Calculated properties

MgCdSe2 in R3m, #160 by RPBE (remark: without LO-TO splitting) => maximum zone-center phonon frequency (no LO-TO splitting) 267 cm-1